Computed values

r2SCAN run on La2RuGa12 (P4/nbm) finished: bare plasma frequency ω_pl = 3.77 eV, v_F,rms = 6.64 ×10⁵ m/s, figure of merit ρ_0λ = 25.7 ×10⁻¹⁶ Ω m², minimum plasma frequency = 1.71 eV, highest plasma frequency ω_p in any direction = 4.45 eV, electrical resistivity times electron mean free path (ρ·λ) for transport along the best axis = 18.8 ×10⁻¹⁶ Ω m²
r2SCAN run on V2WMo5 (I4/mmm) finished: product of resistivity and electron mean free path along the least favourable axis = 9.25 ×10⁻¹⁶ Ω m²
r²SCAN+rVV10 run on C9H6Br3N (P-1) finished: mean net atomic charge of C from Bader analysis = 0.13 e, mean net atomic charge of H from Bader analysis = 0.08 e, mean net atomic charge of N from Bader analysis = -1.34 e, mean net atomic charge of Br from Bader analysis = -0.08 e
r2SCAN run on Mn3FeP4 (Pm) finished: electric field gradient (EFG) V_zz at iron nuclei = -5.11 ×10²¹ V/m², EFG asymmetry parameter η at the Fe site = 0.82